Calculated properties

We ran GAM on the (11-20) surface of HfTiNi2Si2 in R3m (4.0 Å film) and found that its surface energy is 2.07 J/m². We ran PET-OMat-S (machine-learned potential) on Ru3CuAl2(10-10) surface in P-3m1 (t_film = 3.6 Å) and found that its surface energy is 2.30 J/m². When the (10-10) surface of Zr3CuAl3Si2 in P-62m (17.4 Å film) is calculated with DFT (r2SCAN), the surface energy is 1.82 J/m². We ran r2SCAN+rVV10 on HgZn4S2Te3(11-20) surface in R3m (t_film = 6.2 Å) and found that its surface energy is 0.33 J/m². When Ca2Ta2O7(110) surface in C2/m (t_film = 10.9 Å) is calculated with AM05 (remark: doubtful: it includes the strain energy of another functional's geometry), the surface energy is 0.76 J/m². When Zr2IrPtSi2(100) surface in Pmn21 (t_film = 7.8 Å) is calculated with PET-OMAD-S (machine-learned potential), the surface energy is 2.44 J/m². We ran HISS on the (001) surface of UB12 in Fm-3m (11.1 Å film) (remark: doubtful: it includes the strain energy of another functional's geometry) and found that its surface energy is 4.35 J/m². When Ba2LaRh(100) surface in P4/nmm (t_film = 8.2 Å) is calculated with r2SCAN+rVV10, the surface energy is 0.68 J/m². When LaZrNbN3(010) surface in P21/m (t_film = 9.9 Å) is calculated with r2SCAN+SOC (remark: doubtful: it includes the strain energy of another functional's geometry), the surface energy is 1.91 J/m². We ran HISS on the (010) surface of La6GeSe5 in C2/m (6.4 Å film) (remark: doubtful: it includes the strain energy of another functional's geometry) and found that its surface energy is 0.84 J/m². When the (100) surface of BaMgAsF in P4/nmm (6.5 Å film) is calculated with DFT (r2SCAN), the surface energy is 0.85 J/m². When GaAl4As4Sb(100) surface in I-4m2 (t_film = 4.1 Å) is calculated with PET-MAD-S 1.6+D3(BJ) (machine-learned potential), the surface energy is 0.73 J/m². When AgCdAlTe3(010) surface in Cm (t_film = 6.6 Å) is calculated with HISS+SOC (remark: doubtful: it includes the strain energy of another functional's geometry), the surface energy is 0.30 J/m². When La4GeSb(100) surface in P21/m (t_film = 12.2 Å) is calculated with r2SCAN+SOC, the surface energy is 1.03 J/m². When InBi(11-20) surface in P-6m2 (t_film = 12.0 Å) is calculated with DFT (r2SCAN), the surface energy is 0.34 J/m². When the (100) surface of Ge5Si3C2 in Imm2 (5.4 Å film) is calculated with DFT-PBEsol (remark: doubtful: the cells may differ in a second way, such as a distortion that only some of them made, so their differences needn't come from the stated change), the surface energy is 1.06 J/m².